At the r2SCAN ΔSCF on r2SCAN+rVV10 geometries level, an O atom (bonded to C; one of 2 alike) of intact adsorbed Co(CO)3(NO) on a-HfO2 functionalized with OH at 6.7 groups/nm² (coverage 0.84 per nm²) (remark: not checked against measurements; one small patch, and a learned potential made the glass) shows an initial-state term of ΔEB(O 1s) relative to O attached to C in Co(CO)3(NO) gas of 0.12 eV.

At the r2SCAN ΔSCF on r2SCAN+rVV10 geometries level, an O atom (in OH; bonded to H, and to 2 La of the surface; accepting an H bond from O) of reacted H2O2 (split into 2 × OH (on La)) on bare hexagonal La2O3(0001) (coverage 0.83 per nm²) (remark: its lab check passed, but had no case like this; the substrate's O line converged slowly; other products may be lower) shows an initial-state term of ΔEB(O 1s) relative to the substrate line of 0.53 eV.

At the r2SCAN ΔSCF on r2SCAN+rVV10 geometries level, an O atom (bonded to O, and to Si of the surface) of intact adsorbed O3 on amorphous SiO2 after drying, with 1.4 free OH/nm² and exposed, strained Si centers (coverage 0.69 per nm²) (remark: its lab check passed, but had no case like this; one small patch, and a learned potential made the glass; the surface is metastable, as it has a lower form) shows an initial-state term of ΔEB(O 1s) relative to the substrate line of 2.08 eV.